| crystal | space group | system | method | remark | substitutional energy [eV] |
|---|---|---|---|---|---|
| Zn₃MgTe₄ | No. 38 | Ag on the Zn site (Ag_Zn) (site 2 of 2), 1 in every 12 substituted | rMS-RPBEl | doubtful: it includes the strain energy of another functional's geometry | 1.17 |
| Zn₂HgCd₃S₆ | No. 156 | P on the S site (P_S) (site 5 of 6), 1 in every 18 substituted | WC | doubtful: it includes the strain energy of another functional's geometry | 2.13 |
| CuSbTe | No. 198 | Br on the Te site (Br_Te), 1 in every 8 substituted | DFT-HSE06 | - | 0.09 |
| ZnMg₅O₆ | No. 164 | In on the Zn site (In_Zn), 1 in every 4 substituted | DFT-r2SCAN | - | 2.64 |